| Formula | Symmetry | Case | Theory | Remark | Result |
|---|---|---|---|---|---|
| gas-phase reaction GeCl2(NMe2)2 → GeCl(NMe2)2 + Cl | - | - | a collision-limit estimate on ωB97M(2)//PBE0-D3(BJ) | not checked against measurements | log10 of an upper bound on the high-pressure rate constant in s⁻¹ (200 °C) -26.6; log10 of an upper bound on the high-pressure rate constant in s⁻¹ (300 °C) -18.9; log10 of an upper bound on the high-pressure rate constant in s⁻¹ (400 °C) -13.4 |
| ZnGaInO4 | P2/m | nitrogen-on-oxygen substitution paired with a nitrogen-on-oxygen substitution, Ga and Zn ordered in rows, charge +1, Ci but nearly C2h symmetry, local vibrational mode: the highest of 3 found about its light atoms, mainly a stretch of N-N | r2SCAN | its lab check passed, but had no case like this; the defect has a further local mode, which wasn't calculated | harmonic wavenumber 997 cm-1; harmonic wavenumber (¹⁵N in place of ¹⁴N at both of the defect's N) 964 cm-1 |
| β-Ga2O3 | - | phosphorus-on-gallium substitution, tetrahedral Ga position, defect charge +2, defect conc. 1E20/cm³, carrier–phonon scattering omitted, directional avg. | PBEsol (partly with r2SCAN force constants) + T-matrix and Boltzmann transport | the same calculation in r2SCAN missed its lab check on dopants that give free carriers | lattice thermal conductivity at 300 K (with only the defect's mass change) 16.5 W/(m K) |
| a free-standing (112) film of 8 cation layers cut from tetragonal (P42/nmc) HfO2 | - | indexed on a 3.6 × 3.6 × 5.2 Å cell, with 1 H2O taken up on each face per 36 Å² cell | r2SCAN+rVV10 | the same calculation in HSE06 missed its lab check; it may have no barrier to the lower form; sensitive to the arrangement of H; only metastable; the k-mesh can miss a band edge | ionisation energy (from the bulk band edge, face with the higher vacuum level) 8.02 eV; ionisation energy (from the bulk band edge, face with the lower vacuum level) 7.83 eV |
| amorphous Ga-Zn-O with Ga:Zn = 5:1 | - | O atom (bonded to 2 Ga and 1 Zn; 3.22 Å from the defect) at an O vacancy (charge 0; the missing O was bonded to 3 Ga; nearest metals Ga at 1.5 Å, Ga at 1.9 Å, Ga at 2.5 Å, Ga at 3.1 Å and Ga at 3.5 Å) | r2SCAN | such values missed their lab check; a learned potential made the glass | quadrupole coupling C_Q of ¹⁷O 4.69 MHz; field-gradient asymmetry η 0.44 |
| hcp-Ru asymmetric 22° (10 -9 -1 7)/(5 -11 6 7) grain boundary with C impurities | - | lowest-energy configuration found, 1.69 solute atoms/nm² | r2SCAN | the solute changed the boundary's structure | shortest C-Ru distance 2.02 Å; mean Bader charge of the C solute atoms -0.79 e; mean Voronoi volume of the C solute atoms 9.9 Å³ |
| Mo(111) with adsorbed CH2CHCCH | - | - | RPBE//rev-vdW-DF2 | the same calculation in rev-vdW-DF2 missed its lab check | adsorption energy (negative if bound) -2.70 eV; formation energy (against CH4(g) and H2(g)) 4.42 eV |
| Ga-substituted rutile TiO2 (16-f.u. supercell, 2 Ga_Ti, 1 oxygen vacancy) | - | lowest-energy config. found, stress = 0, SG Cm, ideal rutile axes, a ≤ b | r2SCAN+rVV10 | not checked against measurements | lattice constant a 4.583 Å; lattice constant b 4.583 Å; lattice constant c 2.958 Å; volume per formula unit 31.06 Å³; largest deviation of a cell angle from 90° 0.9 degrees |
| bare Ir(111) | - | B atom (in BCl2; bonded to 2 Cl, and to 2 Ir of the surface) of the adsorbed product of the step BCl3 → BCl2* + Cl*, coverage 0.98 per nm² | r2SCAN ΔSCF on r2SCAN+rVV10 geometries | its lab check passed, but had no case like this; the product may have lower forms | core-level B 1s binding energy (from the Fermi level, calibrated to one measured line) 189.89 eV |
| the gas-phase oxidative addition IrCl(CO)2 + NH3 → IrH(NH2)Cl(CO)2 | - | - | PW6B95-D3(BJ)//ωB97X-D3(BJ) | the same calculation in ωB97M-V missed its lab check on transition metals' reaction enthalpies | reaction enthalpy at 298 K -37.4 kJ/mol |
| interstitial H near the Si3N4/GaN interfaces on both polar faces | - | 0.0 Å into the amorphous Si3N4 from interface 2, the N face, (000-1), of GaN against Si3N4, bonded to 1 N at charge +1, bonded to 1 N at charge -1, Fermi level at the VBM of GaN, against H2 molecules | HSE06 | one site in one model; the defect moves or rebonds away from this site; not checked against measurements | formation energy (charge +1) -2.53 eV |
| amorphous In-Ga-O with In:Ga = 1:1 | - | In atom (neighbours O at 2.14, 2.14, 2.16, 2.17, 2.23 and 2.28 Å; nearest metal In at 3.25 Å; 4.87 Å from the defect) at an O vacancy holding two H (charge +1; as H2; the missing O was bonded to 3 Ga; nearest metals Ga at 1.8 Å, Ga at 2.2 Å, Ga at 2.3 Å, Ga at 3.3 Å and In at 3.4 Å) | HSE06 on r2SCAN geometries | a learned potential made the glass; it may ionize in a larger cell; this form is never the stable one in HSE06 | net s spin on the atom (in its PAW sphere) 0.008 electrons; net p spin on the atom (in its PAW sphere) 0.004 electrons; net d spin on the atom (in its PAW sphere) 0.001 electrons |
| isolated system of one neutral molybdenum atom and one neutral palladium atom | - | lowest electronic state found, head-on collision, vs. center-of-mass energy | scalar-relativistic CCSD(T) | not checked against measurements; less sure, as one determinant describes the pair poorly | distance of closest approach (at 1 eV) 1.886 Å; distance of closest approach (at 3 eV) 1.788 Å |
| amorphous oxide with a metal composition of In:Ga:Zn = 2:1:2 | - | O atom (bonded to 1 In and 2 Zn; 3.55 Å from the defect) at an O vacancy (charge +2; the missing O was bonded to 2 In and 2 Zn; nearest metals In at 2.4 Å, Zn at 2.7 Å, In at 2.8 Å, Zn at 3.2 Å and In at 3.6 Å) | r2SCAN | such values missed their lab check; a learned potential made the glass; includes a lasting rearrangement of the glass | quadrupole coupling C_Q of ¹⁷O 4.30 MHz; field-gradient asymmetry η 0.78 |
| amorphous In-Zn oxide (In:Zn = 1:3) | - | O atom (bonded to 1 In and 3 Zn; 3.83 Å from the defect) at interstitial H (charge +1; as a hydroxyl; nearest metals Zn at 2.5 Å, Zn at 2.5 Å, Zn at 2.6 Å, Zn at 2.6 Å and Zn at 2.6 Å) | LAK on r2SCAN geometries | such values missed their lab check; a learned potential made the glass; includes a lasting rearrangement of the glass | quadrupole coupling C_Q of ¹⁷O -2.04 MHz |
| otherwise Cl-covered Si(001)-2×1 | - | reaction Br* + H* → HBr(g) (recombinative desorption) at the two atoms of one dimer (Ge-Br and Ge-H), 2.36 nm² cell | r2SCAN+rVV10 | not checked against measurements | reaction energy (to the separated products) 2.28 eV; reaction energy (to the adsorbed products, before desorption) 1.62 eV; desorption energy of the gaseous product 0.67 eV |
| an isolated pair of neutral Ga and Pd atoms | - | lowest electronic state found, relative to the separate atoms | scalar-relativistic PBE0 | not checked against measurements | interaction energy (0.3 Å apart) 8905.7 eV; interaction energy (0.35 Å apart) 5957.5 eV; interaction energy (0.4 Å apart) 4144.5 eV; interaction energy (0.45 Å apart) 2994.2 eV; interaction energy (0.5 Å apart) 2149.5 eV; interaction energy (0.6 Å apart) 1128.9 eV |
| simulation model 2 of a non-crystalline SiO2 layer over non-crystalline InGaZnO4 | - | Zn atom (bonded to 3 O at 1.94 to 2.08 Å and 1 N at 2.07 Å; bonded to the added N; 1.4 Å into the amorphous InGaZnO4 from the interface) at N on O's site with added H (charge +4; spin moment 2 μB; 2.6 Å into the amorphous InGaZnO4 from the interface) in a stack | HSE06 ΔSCF | atoms' shifts narrowly missed their lab check; one small model of the interface; the mean of any spin-split line; includes a wider rearrangement of the stack | core-level Zn 2p binding-energy shift (relative to the mean line inside the amorphous InGaZnO4 without the defect) 2.00 eV |
| bare W(110) | - | tetrakis(tert-butoxo)hafnium adsorbed on a full inhibitor layer of ethanol (bound by EtOH → C2H5O* + ½ H2; 6.7 per nm²), less one molecule per cell,, 1.48 nm² cell, gas at 10 Pa | transition-state theory on rev-vdW-DF2//r2SCAN+rVV10 | not checked against measurements; the reference layer relaxed to a lower form; with estimated vibrations | log10 of the equilibrium fractional coverage by the intact molecule, ignoring reactions (250 °C) -10.3 |
| Ti silicate Ti-O scission by OH⁻ (Ti(OH)3-OSi(OH)3 cluster, aqueous phase) | - | 3 additional explicit water molecules, 1 M etchant, hydrolysis | ωB97M-V/SMD//B3LYP-D4 | this method missed its lab check; includes the metal's uptake of water; the metal may hold too few waters; forms with a further bridge, which can be much lower, were left out | electronic energy of the reactant complex relative to the separated reactants -145.3 kJ/mol; electronic energy of the product complex relative to the separated reactants -121.1 kJ/mol |
| TiN(100)-supported Ru_5 cluster (bare support) | - | most stable structure that is 3D or stands on the surface | r2SCAN+rVV10 | - | shortest Ru-Ru distance within the cluster 2.48 Å; shortest distance to a surface N atom 1.99 Å; net Bader charge on the cluster -1.05 e; net Hirshfeld spin moment on the cluster 1.5 μB; adhesion energy against the free cluster frozen in this shape (positive if bound) 10.60 eV |
| ZrO2 in the tetragonal P42/nmc structure with Sr replacing 3.12% of the cations, charge-balanced by vacancies on 1.56% of the O sites | - | epitaxially strained to the (111) plane of the polar phase at +2% biaxial strain, in its own lowest-energy orientation, single Zr31SrO63 SQS | r2SCAN | not checked against measurements; the tetragonal cell is distorted, and is tetragonal only on average | shortest edge of the pseudocubic cell 5.147 Å; middle edge of the pseudocubic cell 5.148 Å; longest edge of the pseudocubic cell 5.247 Å |
| Cu2O(100) with 5.6 bridging OH per nm² (a model of copper's native oxide) | - | reaction O-H* + MoCl5 → O-MoCl4* + HCl, 1.43 nm² cell | r2SCAN+rVV10 | this method missed its lab check on barriers; a lower path may exist; an electron probably moves on adsorption; includes a rearrangement of the surface | activation barrier (from the adsorbed state) 0.64 eV |
| amorphous In-Ga-Zn oxide (In:Ga:Zn = 3:1:2) | - | Ga atom (bonded to 4 O at 1.82 to 1.88 Å), defect-free, quenched sample 5 | LAK on r2SCAN geometries | such values missed their lab check; a learned potential made the glass | quadrupole coupling C_Q of ⁷¹Ga 22.8 MHz |